Calculated properties

Crystal; Space group; Case; experiment; Method; Remark; Calculated energy band gap [eV]
ScPdNiGa; P6_3mc; -; -; r2SCAN; -; 0.00
HfSnTe4; Cmc2_1; -; -; rev-vdW-DF2; doubtful: the gap is so narrow that the bands may be crossed or inverted; 0.07
ramsdellite TiO2; Pnma; +2% isotropic strain within the (100) plane; unstrained TiO2 (phase not stated): band gap 3.0 eV (bulk); HSE12; -; 4.54
PbSnMgTe3; Imm2; +2% isotropic strain within the (100) plane; -; PBEsol; -; 0.00